## RbNiSnS3 (space group P21/m)
hybrid DFT (HSE06) results
calculated band gap: 0.00 eV

## Zn6VO4(PO4)3 (space group P1)
hybrid DFT (HSE06) results
calculated band gap: 5.19 eV

## FeSbAs (space group P21/c)
hybrid DFT (HSE06) results
calculated band gap: 0.00 eV

## BaTiS4 (space group C2/c)
hybrid DFT (HSE06) results
calculated band gap: 2.25 eV

## FrTi3F9 (space group C2/m)
hybrid DFT (HSE06) results
calculated band gap: 0.00 eV

## RbCoRhS3 (space group P21/m)
hybrid DFT (HSE06) results
calculated band gap: 2.16 eV

## Co2Zn (space group Cmcm)
hybrid DFT (HSE06) results
calculated band gap: 0.00 eV

## CsAgGa2I8 (space group P-3)
r2SCAN+rVV10 results
calculated band gap: 2.32 eV

## C18H20N6O10 (space group C2)
hybrid DFT (HSE06) results
calculated band gap: 2.88 eV

## Ba4SnTe5 (space group I4)
hybrid DFT (HSE06) results
calculated band gap: 2.29 eV

## Tl2U2TiS6 (space group C2/m)
hybrid DFT (HSE06) results
calculated band gap: 0.66 eV

## TlIrBr6 (space group C2/m)
hybrid DFT (HSE06) results
calculated band gap: 1.52 eV